Computed values

formula & system & theory & remark & result \\
\hline
amorphous In-Ga-Zn-O (In:Ga:Zn = 1:3:2) & In atom (with a share of the trapped electrons; neighbours O at 2.15, 2.26, 2.30, 2.37 and 2.62 Å; nearest metal In at 2.90 Å; 2.84 Å from the defect) at interstitial H (charge -1; as a hydroxyl; nearest metals Zn at 2.6 Å, Zn at 2.7 Å, Ga at 2.7 Å, In at 2.8 Å and Ga at 2.9 Å) & HSE06 ΔSCF on r2SCAN geometries & not checked against measurements; a learned potential made the glass; metals trap two of the electrons, and in HSE06 such forms are almost never as stable as charge +1; without the cell's charged background, about 0.2 eV higher per unit of positive charge & In 3d core-level binding energy shift relative to the In average in the defect-free film 0.06 eV \\
amorphous In-Ga-O with In:Ga = 3:1 & In atom (neighbours O at 2.07, 2.11, 2.16 and 2.20 Å; H at 1.79 Å; nearest metal In at 3.36 Å; 1.79 Å from the defect) at interstitial H (charge -1; as H on metal; nearest metals In at 1.8 Å, In at 1.9 Å, In at 3.0 Å, In at 3.1 Å and In at 3.1 Å) & LAK ΔSCF on r2SCAN geometries & not checked against measurements; a learned potential made the glass; usually not the lowest form at this charge; without the cell's charged background, about 0.2 eV higher per unit of positive charge & In 3d core-level binding energy shift relative to the In average in the defect-free film -0.10 eV \\
amorphous In-Zn-O with In:Zn = 1:2 & In atom (with a share of the trapped electrons; neighbours O at 2.13, 2.16, 2.16, 2.22 and 2.25 Å; nearest metal Zn at 2.88 Å; 2.53 Å from the defect) at interstitial H (charge -1; as a hydroxyl; nearest metals Zn at 2.4 Å, In at 2.5 Å, Zn at 2.6 Å, In at 2.7 Å and Zn at 2.7 Å) & r2SCAN ΔSCF & not checked against measurements; a learned potential made the glass; it may ionize in a larger cell; metals trap two of the electrons, and in HSE06 such forms are almost never as stable as charge +1; without the cell's charged background, about 0.2 eV higher per unit of positive charge & In 3d core-level binding energy shift relative to the In average in the defect-free film -0.19 eV \\
amorphous In-Ga-Zn oxide (In:Ga:Zn = 3:2:1) & In atom (neighbours O at 2.14, 2.15, 2.17, 2.21 and 2.21 Å; H at 1.87 Å; nearest metal Ga at 3.08 Å; 1.87 Å from the defect) at an O vacancy holding one H (charge +1; as H on metal; the missing O was bonded to 2 In and 1 Ga; nearest metals In at 1.9 Å, In at 2.1 Å, Ga at 2.7 Å, Ga at 3.1 Å and Ga at 3.4 Å) & r2SCAN ΔSCF & not checked against measurements; a learned potential made the glass; without the cell's charged background, about 0.2 eV higher per unit of positive charge & In 3d core-level binding energy shift relative to the In average in the defect-free film -0.13 eV \\
amorphous In-Ga-Zn-O (In:Ga:Zn = 10:1:1) & In atom (with a share of the trapped electrons; neighbours O at 2.17, 2.30, 2.33 and 2.58 Å; nearest metal In at 3.02 Å; 1.56 Å from the defect) at an O vacancy holding one H (charge -1; as H on metal; the missing O was bonded to 2 In and 1 Ga; nearest metals In at 1.6 Å, In at 2.1 Å, Ga at 2.4 Å, Zn at 3.6 Å and In at 3.9 Å) & r2SCAN ΔSCF & not checked against measurements; a learned potential made the glass; it may ionize in a larger cell; metals trap two of the electrons, and in HSE06 such forms are almost never as stable as charge +1; without the cell's charged background, about 0.2 eV higher per unit of positive charge & In 3d core-level binding energy shift relative to the In average in the defect-free film -0.14 eV \\
amorphous In-Ga oxide (In:Ga = 2:1) & In atom (with a share of the trapped electrons; neighbours O at 2.07, 2.19, 2.25 and 2.28 Å; nearest metal Ga at 2.68 Å; 1.69 Å from the defect) at an O vacancy (charge 0; the missing O was bonded to 2 In and 2 Ga; nearest metals In at 1.7 Å, Ga at 1.7 Å, In at 2.1 Å, Ga at 2.9 Å and Ga at 3.6 Å) & LAK ΔSCF on r2SCAN geometries & not checked against measurements; a learned potential made the glass; includes a lasting rearrangement of the glass & In 3d core-level binding energy shift relative to the In average in the defect-free film -0.14 eV \\
amorphous In-Zn-O with In:Zn = 5:1 & In atom (neighbours O at 2.06, 2.13, 2.27 and 2.30 Å; H at 1.82 Å; nearest metal Zn at 3.29 Å; 1.82 Å from the defect) at an O vacancy holding one H (charge -1; as H on metal; the missing O was bonded to 4 In; nearest metals In at 2.0 Å, In at 2.2 Å, In at 2.3 Å, In at 2.4 Å and Zn at 3.3 Å) & LAK ΔSCF on r2SCAN geometries & not checked against measurements; a learned potential made the glass; it may ionize in a larger cell; metals trap two of the electrons, and in HSE06 such forms are almost never as stable as charge +1; without the cell's charged background, about 0.2 eV higher per unit of positive charge & In 3d core-level binding energy shift relative to the In average in the defect-free film 0.18 eV \\
amorphous In-Zn-O with In:Zn = 1:3 & In atom (with a share of the trapped electrons; neighbours O at 2.12, 2.16 and 2.18 Å; H at 2.01 Å; nearest metal Zn at 2.68 Å; 1.53 Å from the defect) at an O vacancy holding one H (charge -1; as H on metal; the missing O was bonded to 1 In and 3 Zn; nearest metals In at 1.5 Å, Zn at 1.8 Å, Zn at 1.9 Å, Zn at 2.2 Å and In at 3.3 Å) & r2SCAN ΔSCF & not checked against measurements; a learned potential made the glass; it may ionize in a larger cell; metals trap two of the electrons, and in HSE06 such forms are almost never as stable as charge +1; without the cell's charged background, about 0.2 eV higher per unit of positive charge & In 3d core-level binding energy shift relative to the In average in the defect-free film -0.13 eV \\
amorphous In-Zn-O with In:Zn = 2:1 & In atom (neighbours O at 2.06, 2.17, 2.17, 2.22 and 2.23 Å; H at 1.92 Å; nearest metal In at 2.97 Å; 1.92 Å from the defect) at interstitial H (charge -1; as H on metal; nearest metals In at 1.9 Å, In at 2.0 Å, In at 2.2 Å, In at 3.0 Å and Zn at 3.3 Å) & HSE06 ΔSCF on r2SCAN geometries & not checked against measurements; a learned potential made the glass; usually not the lowest form at this charge; includes a lasting rearrangement of the glass; without the cell's charged background, about 0.2 eV higher per unit of positive charge & In 3d core-level binding energy shift relative to the In average in the defect-free film -0.09 eV \\
a-In$_2$O$_3$ & In atom (neighbours O at 2.09, 2.19, 2.21, 2.22 and 2.29 Å; H at 1.87 Å; nearest metal In at 3.02 Å; 1.87 Å from the defect) at an O vacancy with one H 2.6 Å away (charge -1; as H on metal; the missing O was bonded to 4 In; the metals nearest to the vacant site are In at 1.8 Å, In at 2.1 Å, In at 2.3 Å, In at 3.0 Å and In at 3.9 Å) & HSE06 ΔSCF on r2SCAN geometries & not checked against measurements; a learned potential made the glass; it may ionize in a larger cell; metals trap two of the electrons, and in HSE06 such forms are almost never as stable as charge +1; without the cell's charged background, about 0.2 eV higher per unit of positive charge & In 3d core-level binding energy shift relative to the In average in the defect-free film -0.28 eV \\
amorphous In-Ga-Zn-O (In:Ga:Zn = 4:2:3) & In atom (with a share of the trapped electrons; neighbours O at 2.14, 2.15 and 2.24 Å; nearest metal Zn at 2.52 Å; 1.83 Å from the defect) at an O vacancy with one H 2.7 Å away (charge -1; as H on metal; the missing O was bonded to 1 In, 1 Ga and 1 Zn; the metals nearest to the vacant site are Zn at 1.8 Å, In at 1.8 Å, In at 2.8 Å, In at 2.9 Å and Ga at 3.1 Å) & LAK ΔSCF on r2SCAN geometries & not checked against measurements; a learned potential made the glass; metals trap two of the electrons, and in HSE06 such forms are almost never as stable as charge +1; without the cell's charged background, about 0.2 eV higher per unit of positive charge & In 3d core-level binding energy shift relative to the In average in the defect-free film -0.54 eV \\
amorphous In-Ga-Zn-O (In:Ga:Zn = 1:4:1) & In atom (neighbours O at 2.18, 2.20, 2.21, 2.26 and 2.47 Å; H at 1.78 Å; nearest metal Zn at 3.24 Å; 1.78 Å from the defect) at an O vacancy holding two H (charge 0; as two H on metals; the missing O was bonded to 1 In, 1 Ga and 1 Zn; nearest metals Zn at 2.1 Å, Ga at 2.2 Å, In at 2.6 Å, Ga at 2.8 Å and Zn at 3.1 Å) & r2SCAN ΔSCF & not checked against measurements; a learned potential made the glass & In 3d core-level binding energy shift relative to the In average in the defect-free film -0.27 eV \\
amorphous In-Ga-Zn-O (In:Ga:Zn = 2:1:2) & In atom (neighbours O at 2.11, 2.14, 2.20, 2.23 and 2.37 Å; H at 1.92 Å; nearest metal Zn at 2.96 Å; 1.92 Å from the defect) at an O vacancy holding one H (charge -1; as H on metal; the missing O was bonded to 3 In and 1 Ga; nearest metals Ga at 1.8 Å, In at 2.2 Å, In at 2.4 Å, In at 2.5 Å and Ga at 3.4 Å) & HSE06 ΔSCF on r2SCAN geometries & not checked against measurements; a learned potential made the glass; it may ionize in a larger cell; metals trap two of the electrons, and in HSE06 such forms are almost never as stable as charge +1; without the cell's charged background, about 0.2 eV higher per unit of positive charge & In 3d core-level binding energy shift relative to the In average in the defect-free film -0.41 eV \\
all-amorphous Al$_2$O$_3$-on-In$_3$GaZn$_2$O$_8$ stack & In atom (bonded to 5 O at 2.03 to 2.25 Å; 3.2 Å from the defect's centre; 5.1 Å into the amorphous In3GaZn2O8 from the interface) at an O vacancy with added 2 H (charge +4; 2.3 Å into the amorphous In3GaZn2O8 from the interface) in a stack & r2SCAN ΔSCF on HSE06 geometries & atoms' shifts narrowly missed their lab check; one small model of the interface; includes a wider rearrangement of the stack; an unsure alignment; the passivant doesn't stay bonded at the defect; the defect has rebonded away from its first site & In 3d chemical shift relative to the same atom in the absence of the defect 1.15 eV \\
all-amorphous HfO$_2$-on-InGaZn$_4$O$_7$ stack & In atom (bonded to 6 O at 2.12 to 2.25 Å; 4.1 Å from the defect's centre; 4.1 Å into the amorphous InGaZn4O7 from the interface) at a Zn vacancy with added H (charge -1; 1.4 Å into the amorphous InGaZn4O7 from the interface) in a stack & HSE06 ΔSCF & atoms' shifts narrowly missed their lab check; one small model of the interface; includes a wider rearrangement of the stack; the passivant doesn't stay bonded at the defect & In 3d chemical shift relative to the same atom in the absence of the defect -0.63 eV \\
amorphous In-Ga-Zn-O (In:Ga:Zn = 2:1:1) & In atom (neighbours O at 2.07, 2.15, 2.15, 2.17, 2.20 and 2.23 Å; nearest metal Zn at 2.86 Å), defect-free, melt-quenched sample 8 & LAK ΔSCF on r2SCAN geometries & not checked against measurements; a learned potential made the glass & In 3d core-level binding energy shift relative to the In average in the defect-free film -0.61 eV \\
amorphous In-Ga-Zn-O (In:Ga:Zn = 2:1:3) & In atom (with a share of the trapped electrons; neighbours O at 2.16, 2.17, 2.25, 2.26 and 2.61 Å; nearest metal Zn at 2.62 Å; 2.06 Å from the defect) at an O vacancy (charge 0; the missing O was bonded to 2 In and 1 Zn; nearest metals Zn at 1.3 Å, In at 2.1 Å, In at 2.2 Å, Ga at 2.9 Å and Ga at 3.0 Å) & HSE06 ΔSCF on r2SCAN geometries & not checked against measurements; a learned potential made the glass & In 3d core-level binding energy shift relative to the In average in the defect-free film -0.70 eV \\
CuAu-I ordered In$_{0.5}$Ga$_{0.5}$As & missing As atom neighboring a S substitutional on As, In and Ga in alternate (001) planes (the real alloy is mostly random), charge 0, atom: In with 1 Ga at 2.71 Å, 2 As at 2.79 to 2.80 Å and 1 In at 2.92 Å, part of the defect & r2SCAN ΔSCF & such values missed their lab check, which had only other elements; one k-point can split like atoms by about 0.3 eV & In 3d core-level shift relative to the perfect crystal -0.22 eV; initial-state term of ΔE$_B$(In 3d) (defective minus perfect crystal) -0.03 eV; final-state term of the In 3d CLS (referenced to the defect-free bulk) -0.19 eV \\